When e + ReO2(NH2) → NH2 + ReO2+ + 2e (dissociative ionization, gas phase) is calculated with PBE0-D3(BJ)//ωB97X-D3(BJ) (remark: not checked against measurements; a ground state's spin is unsure), the thermochemical threshold energy at 0 K is 13.86 eV.
We ran B2GP-PLYP-D3(BJ)//ωB97X-D3(BJ) on the gas-phase dissociative ionization e⁻ + Te(OH)(OiPr) → Te(OiPr)⁺ + OH + 2 e⁻ (remark: not checked against measurements) and found that its thermochemical threshold energy at 0 K is 10.77 eV.